DFT results

When NiAs-type PdTe (+2.25% shear strain between [1-100] and [0001]) is calculated with DFT-HSE06, the D(E) averaged from about 0.2 eV below to about 0.2 eV above EF is 0.443 states/eV per atom, the average vF is 5.561 10⁵ m/s, the strain energy per atom is 0.469 meV/atom and the shearing stress is 0.280 GPa.
When LaTaN₂O [Fmmm] (started as Fmmm) is calculated with AM05, the formation energy from the elements is -2.15 eV/atom.
We ran MACE-MPA-0 (machine-learned potential) on PtLi₇ [Fm3̄m] (+3% biaxial strain in the (001) plane) and found that its volume per atom is 15.9 Å³ per atom.
We ran PET-OMat-S (machine-learned potential) on FeCo₉Zn₂ [P4/mmm] and found that its incompressibility is 161 GPa.
When LiMgFeO₃ [Imm2] (+0.75% uniaxial strain along [001]) is calculated with LMBJ, the total magnetic moment per atom is 0.00 μ_B/atom.
We ran DFT-HSE06 on Mg₄La₂PtCd [Amm2] and found that its volume per atom is 25.2 Å³ per atom.
We ran HSE06+D3 on AlSbSe [P21/m] and found that its calculated minimum vertical band gap is 2.286 eV.
When Ag₃InGa₂Se₆ [C2/m] is calculated with DFT-PBEsol, the volume per atom is 20.3 Å³ per atom.